Crystal & Symmetry & System & Functional & Remark & Result \\
\hline
F-terminated wurtzite ZnO(10-10) with 11.9 F/nm² & - & ligand transfer F* + AlH(CH3)2 → H* + AlF(CH3)2, which hands H to a top Zn atom (originally bonded to 4 F and 1 O), periodic surface cell, 1.34 nm² in area & ωB97M-V//r2SCAN+rVV10 & not checked against measurements; the surface is metastable, as it has a lower form & ΔE_rxn (separated reactants → separated products, lowest-energy surface configuration found) -0.84 eV \\
HNMe2 adsorbed on a free monolayer of MoS2 & - & intact molecule, surface coverage 0.72 nm^-2 & HSE06-D3//r2SCAN+rVV10 & not checked against measurements & adsorption energy E_ads (negative = exothermic) -0.46 eV \\
reaction of HF with InCl2(H2O)–PH2 (model compound for InP) that cleaves the In–P linkage in aqueous solution & - & pathway with the entering group first bound to the metal, at 1 M etchant with 3 more explicit waters & LC-ωPBE-D3(BJ)/SMD//B3LYP-D4 & this method missed its lab check; includes the metal's uptake of water; the metal may hold too few waters & ΔG of the reactant complex vs. separated reactants (25 °C) 10.1 kJ mol⁻¹; Gibbs free energy difference ΔG at 25 °C of transition state 1 (In-F formation accompanied by H transfer) with respect to the sum of the isolated reactants 30.8 kJ mol⁻¹; ΔG for forming the first intermediate, with the bond unbroken and a new non-water ligand on the metal, from the separate reactants at 25 °C 17.1 kJ mol⁻¹; Gibbs free energy of the second transition state (H transfer) relative to the separated reactants at 25 °C 49.5 kJ mol⁻¹; relative free energy of the bond-intact second intermediate bearing a new non-aqua ligand on the metal (25 °C, sum of isolated reactants set to zero) -7.8 kJ mol⁻¹; ΔG‡ for In-P bond cleavage via TS3 measured from the separated reactants at 25 °C 10.3 kJ mol⁻¹ \\
O interstitial defect in a low-density amorphous InGaZnO4 network (5.24 g cm⁻³) & - & incorporated as peroxide when the defect charge is 0, one O forming bonds of 2.18 and 2.21 Å to In, the other of 1.96 Å to Ga and 2.22 Å to In & DFT-r2SCAN & a learned potential made the glass; not checked against measurements, and a related check on crystals missed; a single hole may be bound too weakly; one site in one model; a lower form of another sort isn't counted & effective correlation energy U_eff -0.21 eV \\
gaseous BCl(NH3) & - & name: amminechloroboron & ωB97M-V without VV10//ωB97X-D3(BJ) & not checked against measurements & static isotropic electronic polarizability α_iso 8.78 Å^3 \\
near-interface Ge vacancy in a pseudomorphic Si0.75Ge0.25/Si(001) heterostructure & - & in Si0.75Ge0.25, 0.7 Å from interface 1, bonded to 4 Si atoms & DFT-r2SCAN & one site in one model; a nearby site is lower; a lower state of another sort isn't counted; the same calculation in HSE06 missed its lab check & effective U for charge state +1 0.04 eV \\
freestanding HfO2 membrane with (110) faces and 3 cation layers, derived from the cubic Fm-3m polymorph & - & pristine surface, fixed symmetry & HSE06 on r2SCAN+rVV10 geometries & not checked against measurements; keeps its phase only while its symmetry is held & surface energy σ (mean of both faces) 1.8 J/m2; energy with respect to the bulk monoclinic (P21/c) phase 1610.3 meV per cation; vacuum-level difference ΔE_vac between the two sides (absolute value) 0.00 eV \\
Zr2Ir & I4/mcm & DFT-r2SCAN optimised crystal structure & PBEsol + Boltzmann transport with a constant mean free path & not checked against measurements; the lattice has imaginary phonons at 295 K in one or more functionals & transverse orbital magnetoresistance Δρ/ρ at Bλ = 100 T nm (averaged over three axes) 2.0 %; transverse orbital magnetoresistance Δρ/ρ at Bλ = 1000 T nm (averaged over three axes) 51 %; orbital Δρ∥/ρ0 averaged over three axes at Bℓ = 100 T·nm 0.96 %; orbital Δρ∥/ρ0 averaged over three axes at Bℓ = 1000 T·nm 17 % \\
bare W(110) & - & reaction [C5H14NSi]* + Mo(NtBu)2(NMe2)2 → NMe2* + [C5H14NSi]Mo(NtBu)2(NMe2)* (Mo(NtBu)2(NMe2)2 = bis(tert-butylimido)bis(dimethylamido)molybdenum) at a full inhibitor layer of (dimethylamino)trimethylsilane (bound by SiMe3(NMe2) → SiC5H14N* + ½ H2; 2.0 per nm²), 1.48 nm² cell, gas at 10 Pa & transition-state theory on optB88-vdW//r2SCAN+rVV10 & not checked against measurements; its electronic state is in doubt; the product can fall back, so it assumes a further step that takes 1 s; with estimated vibrations & log10(net TOF / s⁻¹) at 150 °C, without competing reactions -21.4; log10(net TOF / s⁻¹) at 250 °C, without competing reactions -18.6; log10(net TOF / s⁻¹) at 350 °C, without competing reactions -17.7 \\
Σ17 (530)[001] symmetric tilt grain boundary in β-Sn & - & - & DFT-r2SCAN & not checked against measurements; r2SCAN puts another bulk phase lower; may depend on the cell's size; the boundary is a wide layer & separation energy per unit area with respect to the crystal's relaxed free surfaces 0.74 J/m2 \\
Si(100)-(2×1), with one H on each dimer atom & - & band of the rock of CH3 bonded to Si (the highest in wavenumber of 3 such; 3 modes per cell) at the reacting site after the step Si-H* + SiMe3Cl → Si-SiMe3* + HCl, 1.2 nm² cell & r2SCAN+rVV10 & the product may have lower forms & mean harmonic wavenumber weighted by IR intensity 849 cm-1; harmonic vibrational frequency upon H-to-D isotopic substitution 713 cm-1 \\
F-precovered Mo(110) (7.1 F per nm²) with adsorbed CH2OH & - & slab area 1.12 × 10⁻¹⁴ cm² per cell & optB88-vdW//rev-vdW-DF2 & the same calculation in rev-vdW-DF2 missed its lab check on clean surfaces; the layer rearranges into a higher form than its reference, and a lower one may exist & formation energy E_f with respect to gaseous CH4, H2O and H2 0.88 eV; coverage-induced change in adsorption energy from the clean surface (positive if weaker) 0.40 eV \\